Computed values

With r2SCAN on HSE06 geometries, we obtain for the Zr(Hf)–Hᵢ pair in monoclinic hafnium oxide (P2₁/c) (charge 0, spin 1/2, about C1 symmetry, nucleus: O with 3 Hf at 2.13 to 2.26 Å and 1 Zr at 2.17 Å, 2.17 Å from the atom with the most spin) (remark: this charge is never the stable one) a N↑ − N↓ in the atom's Voronoi cell of 0.075 electrons.
With HSE, we obtain for the Sn(Si)–Crᵢ pair in diamond cubic silicon (Fd3̄m) (charge +1, spin 5/2, about C2v symmetry, nucleus: Si with 4 Si at 2.35 to 2.42 Å and 1 Cr at 2.74 Å, 2.74 Å from the atom with the most spin) a N↑ − N↓ in the atom's Voronoi cell of 0.052 electrons, an integrated s spin density inside the atomic PAW sphere of -0.001 electrons, a p-projected spin magnetization within the atom's PAW sphere of 0.006 electrons and an atomic d spin population ρ_d (PAW sphere) of 0.005 electrons.
With r2SCAN on HSE06 geometries, we obtain for Co(La) in hexagonal lanthanum oxide (P3̄m1) (charge 0, spin 2, about Cs symmetry, nucleus: La with 7 O at 2.37 to 2.83 Å, 3.95 Å from the atom with the most spin, mean of 2 alike) a N↑ − N↓ in the atom's Voronoi cell of 0.005 electrons.
Calculations on the As(Si)–Mg(Si) pair in 4H-silicon carbide (4H polytype, charge 0, spin 1/2, on the quasi-cubic site of Si and the quasi-cubic site of Si, about C1 symmetry, nucleus: Si with 4 C at 1.85 to 1.89 Å, 1.85 Å from the atom with the most spin, the lower in isotropic coupling's size of 2 such) with PBEsol on HSE06 geometries yield a N↑ − N↓ in the atom's Voronoi cell of 0.008 electrons.
With DD-PBE0 on HSE06 geometries, we obtain for the C(Ge)–Hᵢ pair in diamond-cubic germanium (at the measured lattice, charge 0, spin 1/2, about C3v symmetry, nucleus: Ge with 4 Ge at 2.43 to 2.45 Å, 3.78 Å from the atom with the most spin, mean of 3 alike) a N↑ − N↓ in the atom's Voronoi cell of 0.034 electrons.
With HSE, we obtain for W on Hf's site next to interstitial H in HfZrO4 (Pc) (polar orthorhombic phase, Hf and Zr in alternate (001) planes, charge +1, spin 1, about C1 symmetry, nucleus: Hf with 7 O at 2.04 to 2.24 Å, 3.42 Å from the atom with the most spin) a N↑ − N↓ in the atom's Voronoi cell of 0.004 electrons and an atomic d spin population ρ_d (PAW sphere) of 0.003 electrons.
Calculations on C on O's site next to Mg on Zr's site in monoclinic ZrO2 (P21/c) (charge -1, spin 1/2, on the O site with 3 Zr at a mean 2.09 Å, about C1 symmetry, nucleus: Zr with 6 O at 2.05 to 2.29 Å and 1 C at 2.61 Å, 2.61 Å from the atom with the most spin) with DD-PBE0 on HSE06 geometries (remark: this charge is never the stable one) yield a N↑ − N↓ in the atom's Voronoi cell of 0.094 electrons.